Q: What does PBE0-D3(BJ)//ωB97X-D3(BJ) give for the gas-phase dissociative ionization e⁻ + Al(OMe)2 → Al(OMe)⁺ + OCH3 + 2 e⁻ (remark: not checked against measurements)?
A: The E_th (thermochemical, 0 K) is 11.31 eV.

Task: estimate the DFT-PBEsol result for Gd-doped polar orthorhombic ZrO2 (Pca2₁) with Gd on 6.25% of cation sites and charge-compensating vacancies on 1.56% of O sites (uniform switching with polar-spacer interchange, (001) film, ε_biax = +1%, one quasirandom Zr30Gd2O63 cell) (remark: the same calculation in r2SCAN+rVV10 missed its lab check; real films switch at far lower fields).
Answer: intrinsic switching field from the maximum slope of the energy path, forward 5.9 MV/cm and intrinsic E_c from the steepest slope of the path (backward) 6.1 MV/cm

Task: estimate the DFT-PBEsol result for RhAs (space group #62) (at the r2SCAN equilibrium geometry, lattice constants ordered b < a < c).
Answer: resistivity–mean free path product for transport along a, constant-λ approximation 29.4 ×10⁻¹⁶ Ω m², resistivity–mean free path product for transport along b, constant-λ approximation 18.9 ×10⁻¹⁶ Ω m², product of bulk resistivity and electron mean free path for current along c, with constant mean free path 15.7 ×10⁻¹⁶ Ω m² and resistivity-mean free path product ρλ in the constant-λ approximation (from the orientationally averaged conductivity) 19.9 ×10⁻¹⁶ Ω m²

Q: What does transition-state theory on HSE06-D3(BJ)//r2SCAN+rVV10 give for bis(ethylcyclopentadienyl)ruthenium adsorbed on a full inhibitor layer of methanesulfonic acid (bound by MeSO3H + NH2* → CH3SO3* + NH3; 3.4 per nm²), less one molecule per cell, on amorphous Si3N4 with surface densities of 4.3 NH2 and 4.3 NH per nm² (1.16 nm² supercell, gas pressure 10 Pa) (remark: not checked against measurements; one patch of a glass that a learned potential made; the slab has a lower form; with estimated vibrations)?
A: The log₁₀ of the equilibrium fractional surface coverage of the undissociated molecule at 250 °C, reactions excluded is -5.7.

Q: What does LAK on r2SCAN geometries give for an O atom (bonded to 1 Ga and 2 Zn; 2.62 Å from the defect) at an O vacancy holding one H (charge +1; as H on metal; the missing O was bonded to 1 In, 1 Ga and 2 Zn; nearest metals Zn at 2.1 Å, Ga at 2.1 Å, In at 2.1 Å, Zn at 2.3 Å and Zn at 3.3 Å) in a-InGaZnO4 (remark: such values missed their lab check; a learned potential made the glass)?
A: The nuclear quadrupole coupling constant C_Q of ¹⁷O is 4.09 MHz.

Task: estimate the PBE0-D3(BJ)//ωB97X-D3(BJ) result for the gas-phase dissociative ionization e⁻ + GeCl3(OEt) → GeCl3⁺ + OEt + 2 e⁻ (remark: not checked against measurements; a structure keeps a stray imaginary mode).
Answer: E_th (thermochemical, 0 K) 11.93 eV

Task: estimate the r2SCAN with HSE06 band edges result for C_O in cuprite (Cu2O) (remark: a charge may not be stable).
Answer: lower limit of the stable charge states -2 e

Task: estimate the CCSD(T)//ωB97X-D3(BJ) result for the gas-phase ion-pair formation e⁻ + CH2(SiMe3)2 → (CH3)3SiCHSi(CH3)3⁺ (rearranged) + H⁻ + e⁻ (parent molecule: bis(trimethylsilyl)methane) (remark: not checked against measurements).
Answer: E_th (thermochemical, 0 K) 9.63 eV

Q: What does r2SCAN+rVV10 give for Al-doped polar orthorhombic ZrO2 (Pca2₁) with Al on 6.25% of cation sites and charge-compensating vacancies on 1.56% of O sites (biaxially strained (+2%) (111) film, single Zr30Al2O63 SQS, coherent polarization reversal through the tetragonal structure) (remark: not checked against measurements; the polar phase is strongly distorted; the tetragonal structure is distorted; the reversed state isn't stable)?
A: The barrier height to the tetragonal (t) phase is 20.1 meV per formula unit.

Task: estimate the LDA on r2SCAN+rVV10 geometries result for a free-standing (111) slab of polar orthorhombic (Pca21) ZrO2 with 5 cation layers (polar axis along c, under +3% biaxial strain, 1 OH⁻ adsorbed on the positive surface and 1 H⁺ on the negative surface per 49 Å² cell) (remark: not checked against measurements).
Answer: surface formation energy (mean of both faces, relative to the equally strained crystal and free H2O at 0 K) 1.21 J/m², energy relative to the bulk monoclinic (P21/c) phase without strain and free H2O at 0 K 503.4 meV per cation, energy of the corresponding bulk at the same strain with respect to unstrained monoclinic (P21/c) bulk 137.1 meV per cation and total-energy change per pair of compensating surface charges, relative to the bare film, with H2O consumed (negative if favored) -1.630 eV

Task: estimate the r2SCAN+rVV10 result for Ru(0001), with a quarter layer of O in hcp hollows (2×2), after adsorbing 7.9 Cl per nm² (1.01 nm² cell) (remark: this method missed its lab check on level shifts).
Answer: WF 6.11 eV and modification-induced work function change, ΔΦ 0.82 eV

Q: What does scalar-relativistic Hartree-Fock give for a free pair of neutral selenium and zirconium atoms (lowest-energy electronic solution found, head-on encounter, energy as E_CM) (remark: not checked against measurements)?
A: The closest-approach distance at 1000 eV is 0.623 Å and the closest-approach distance at 3000 eV is 0.4448 Å.

Task: estimate the DFT-r2SCAN result for an O atom (bonded to 2 In and 2 Ga; 3.82 Å from the defect) at an O vacancy (charge +2; the missing O was bonded to 3 In and 1 Ga; nearest metals Ga at 2.0 Å, In at 2.3 Å, In at 2.5 Å, In at 2.7 Å and In at 3.3 Å) in amorphous In-Ga oxide (In:Ga = 1:1) (remark: not checked against measurements; a learned potential made the glass; without the cell's charged background, about 0.2 eV higher per unit of positive charge; with the core hole its sign may differ).
Answer: initial-state contribution to the O 1s binding energy shift from the average over O atoms in the defect-free film -0.18 eV and change in the atom's initial-state O 1s binding energy on introducing the defect -0.01 eV

Q: What does r2SCAN+rVV10 give for one Rh atom on free-standing graphene bearing a double vacancy with 4 rim substitutions alternating between N and O (remark: this method missed its lab check)?
A: The E_ads at the most favorable site, referenced to the isolated atom, positive for binding is 4.00 eV, the transition-state energy relative to the isolated atom, for passage through the sheet is -2.41 eV, the relative energy of the deepest site (zero: Rh atom in its bulk) is 1.79 eV, the energy at the through-sheet saddle point with respect to bulk rhodium is 3.37 eV, the most favorable site energy, adatom on the perfect sheet as reference is -2.61 eV and the energy difference between the penetration transition state and an adatom on the pristine sheet, positive if the transition state is higher is -1.02 eV.

Q: What does transition-state theory on rev-vdW-DF2//r2SCAN+rVV10 give for the reaction OH* + EtSH → SEt* + H2O (EtSH = ethanethiol) on amorphous SiO2 surface with an OH density of 4.1 nm⁻² (1.45 nm² supercell, gas pressure 10 Pa) (remark: this method missed its lab check on sticking probabilities; one patch of a glass that a learned potential made; the slab has a lower form)?
A: The common logarithm of the net per-site reaction rate in s⁻¹ at 150 °C, competition from other reactions ignored is -13.0, the common logarithm of the net per-site reaction rate in s⁻¹ at 250 °C, competition from other reactions ignored is -10.6, the common logarithm of the net per-site reaction rate in s⁻¹ at 350 °C, competition from other reactions ignored is -9.0 and the common logarithm of the net per-site reaction rate in s⁻¹ at 450 °C, competition from other reactions ignored is -7.8.

Q: What does DFT-r2SCAN give for oxygen interstitial defect in a-In-Ga-O, In/Ga = 2/1 (charge 0, as a peroxide ion, with O bonded to In at 2.15 Å, In at 2.15 Å, and O bonded to Ga at 1.93 Å, In at 2.30 Å) (remark: a learned potential made the glass)?
A: The O–O bond length is 1.485 Å, the ω_max of the defect (harmonic, host fixed) is 870 cm⁻¹ and the mean Bader charge on those oxygen atoms is -0.71 e.